DFT results

Li2Cd3SiTe3S3 (space group P1, #1) | r2SCAN | volumetric mass density: 4.55 g/cc | ΔE vs. competing phases: 66 meV/atom | cohesive energy: 3.05 eV/atom